Calculated properties

Crystal & Space group & Case & Method & Theoretical VBM–CBM gap [eV] & expt. \\
\hline
YWN3 & Pnma & spin-paired calculation & DFT (r2SCAN) & 2.3 & - \\
MgCoTe3 & Pmn21 & - & r²SCAN+rVV10 & 0.0 & - \\
CrTaN2 & R-3m & - & hybrid DFT (HSE06) & 0.0 & - \\
AgCoBr3 & R3c & - & hybrid DFT (HSE06) & 3.1 & - \\
Ca3Si2As2S10 & P212121 & spin-paired calculation & DFT (r2SCAN) & 2.4 & - \\
CaZr5C3 & Cm & - & DFT (r2SCAN) & 0.0 & - \\
S & P4/n & - & DD-RSH-CAM & 4.3 & S (Fddd): band gap 2.5 eV \\
Cu2HfO3 & C2 & - & DFT (r2SCAN) & 0.6 & - \\